Calculated properties

With DFT-PBEsol, we obtain for Na2AgAuS2 [P-6m2] a lowest optical phonon at the zone centre (negative if imaginary) of 40.40 cm⁻¹.

With DFT-PBEsol, we obtain for tetragonal Zn2InSb2 [I4/mmm] a lowest optical phonon at the zone centre (negative if imaginary) of 49.79 cm⁻¹.

With PET-OMat-S (machine-learned potential), we obtain for orthorhombic Ca4Ir2NiPtN4 [Fmmm] a lowest optical phonon at the zone centre (negative if imaginary) of 62.96 cm⁻¹.

Calculations on orthorhombic Ca2Rh [Pnma] with PET-OMat-S (machine-learned potential) yield a lowest optical phonon at the zone centre (negative if imaginary) of 44.79 cm⁻¹.

With PET-OMAD-S (machine-learned potential), we obtain for rhombohedral In5Al2N3P4 [R3m] a lowest optical phonon at the zone centre (negative if imaginary) of 32.81 cm⁻¹.

With DFT-PBEsol, we obtain for rhombohedral Nb2Ru3Sn2 [R3m] a lowest optical phonon at the zone centre (negative if imaginary) of 115.1 cm⁻¹.

Calculations on Ti2Co7 [Fmmm] with EAM (force field) yield a lowest optical phonon at the zone centre (negative if imaginary) of 59.91 cm⁻¹.

Calculations on TiRhAgSn [F-43m] with DFT-HSE06 yield a lowest optical phonon at the zone centre (negative if imaginary) of 106.5 cm⁻¹.

With DFT-PBEsol, we obtain for hcp Ni [P63/mmc] (-3% biaxial strain in the (10-10) plane) a lowest optical phonon at the zone centre (negative if imaginary) of 154.7 cm⁻¹.

With PET-MAD-S 1.6 (machine-learned potential), we obtain for tetragonal Cs2PbF2Cl4 [I4/mmm] a lowest optical phonon at the zone centre (negative if imaginary) of -28.65 cm⁻¹.

Calculations on MgScGa6 [P4/mmm] with DFT-PBEsol yield a lowest optical phonon at the zone centre (negative if imaginary) of 68.32 cm⁻¹.

Calculations on MgZnSSe [Pm] (-0.8% biaxial strain in the (001) plane) with DFT-PBEsol yield a lowest optical phonon at the zone centre (negative if imaginary) of 55.98 cm⁻¹, a mean electronic relative permittivity of 5.495 and a long-wavelength refractive index (mean over directions) of 2.344.

With MACE-MPA-0 (machine-learned potential), we obtain for orthorhombic Hg2Mn2STe3 [Pmmm] a lowest optical phonon at the zone centre (negative if imaginary) of -51.92 cm⁻¹.

Calculations on rhombohedral AgPO3 [R-3] with DFT (LDA) yield a lowest optical phonon at the zone centre (negative if imaginary) of 98.03 cm⁻¹.

Calculations on Cd3SSeTe [Imm2] with MACE-MPA-0 (machine-learned potential) yield a lowest optical phonon at the zone centre (negative if imaginary) of 35.04 cm⁻¹.

Calculations on tetragonal SrHg4Ge3 [P4/mmm] with DFT-PBEsol yield a lowest optical phonon at the zone centre (negative if imaginary) of 15.39 cm⁻¹.

Calculations on trigonal Sc2H2FBr3 [P3m1] with PET-MAD-S 1.6+D3(BJ) (machine-learned potential) yield a lowest optical phonon at the zone centre (negative if imaginary) of 27.27 cm⁻¹.

With PET-OMat-S (machine-learned potential), we obtain for monoclinic WCoRu3 [Cm] a lowest optical phonon at the zone centre (negative if imaginary) of 130.9 cm⁻¹.

With DFT-r2SCAN, we obtain for hexagonal YAgSi [P63/mmc] a lowest optical phonon at the zone centre (negative if imaginary) of -85.23 cm⁻¹.

With MACE-MPA-0 (machine-learned potential), we obtain for tetragonal ZrAlMoN3 [I4mm] a lowest optical phonon at the zone centre (negative if imaginary) of -29.50 cm⁻¹.

With PET-OMat-S+D3(BJ) (machine-learned potential), we obtain for monoclinic ScSb3Se4Te2 [Cm] a lowest optical phonon at the zone centre (negative if imaginary) of 44.95 cm⁻¹.

With PET-OMat-S (machine-learned potential), we obtain for Pb3FeNb2O9 [P-3m1] a lowest optical phonon at the zone centre (negative if imaginary) of -100.6 cm⁻¹.

Calculations on tetragonal GaCu2Ag [P4/mmm] with PET-OMat-S (machine-learned potential) yield a lowest optical phonon at the zone centre (negative if imaginary) of 54.25 cm⁻¹.

With DFT-PBEsol, we obtain for monoclinic AgAu3Sn [C2/c] a lowest optical phonon at the zone centre (negative if imaginary) of 41.92 cm⁻¹.